{"formula": "CaPdGeO₅", "sg": "C2/c, monoclinic", "xc": "r²SCAN", "remark": "elastically unstable", "elastic tensor component C44 [GPa]": 20.0, "elastic tensor component C55 [GPa]": 78.5, "elastic tensor component C66 [GPa]": 14.3, "elastic tensor component C15 [GPa]": 48.1, "elastic tensor component C25 [GPa]": 2.7, "elastic tensor component C35 [GPa]": -20.3}
{"formula": "Ta₂FeB₂", "sg": "Cmmm, orthorhombic", "xc": "r²SCAN", "CIE 1976 lightness": 77, "CIELAB a* (+ red, − green)": 1, "CIE b*": 3, "chroma in the CIE L*a*b* colour space": 3}
{"formula": "Cs2PaS3", "sg": "Cmcm", "xc": "HSE", "largest sphere-integrated Pa moment magnitude [μB]": 0.76}
{"formula": "FrCuBr₃", "sg": "I4/mmm, tetragonal", "xc": "r2SCAN+rVV10", "valence-band hole effective mass within the ab plane [m0]": 0.25, "hole eff. mass (c direction) [m0]": 2.3}
{"formula": "α-potassium holmium double tungstate", "xc": "r²SCAN", "average net Bader charge per K atom [e]": 0.88, "average net Bader charge per Ho atom [e]": 2.29, "average net Bader charge per W atom [e]": 3.08, "average net Bader charge per O atom [e]": -1.17}
{"formula": "KNaAgSb", "sg": "P2₁/m, monoclinic", "xc": "r²SCAN", "r2SCAN band gap without spin-orbit coupling [eV]": 1.15}
{"formula": "HfTa2Mn9", "sg": "R-3m", "xc": "r²SCAN", "mean atomic volume [Å3/atom]": 14.5}
{"formula": "Na₃Sr(CO₃)(PO₄)", "sg": "P2₁, monoclinic", "xc": "r²SCAN", "calculated E_g^dir [eV]": 5.13}
{"formula": "ScRhAl", "sg": "Imma, orthorhombic", "xc": "r²SCAN", "orbital-resolved DOS at E_F for Sc 3d (eV⁻¹ per Sc atom)": 0.79, "orbital-resolved DOS at E_F for Rh 4d (eV⁻¹ per Rh atom)": 0.46, "orbital-resolved DOS at E_F for Al 3p (eV⁻¹ per Al atom)": 0.41}
{"formula": "K₂AgTaTe₄", "sg": "Fddd, orthorhombic", "xc": "r2SCAN+rVV10", "tellurium 5s occupation number per atom": 1.8, "occupied Te 5s band center relative to the valence band maximum [eV]": -10.54, "tellurium 5p occupation number per atom": 4.6, "occupied Te 5p band center relative to the valence band maximum [eV]": -1.95}
{"formula": "V₂CoB₂", "sg": "P4/mbm, tetragonal", "xc": "r²SCAN", "magnetic moment per atom [Bohr magnetons per atom]": 0.48}
{"formula": "Rb₃HI₂", "sg": "P-3m1, trigonal", "xc": "r2SCAN+rVV10", "formation energy from the elements [eV/atom]": -1.20}